DFT-HSE06 gives CaIn2P2 (P63/mmc) a calculated band-gap energy of 1.15 eV.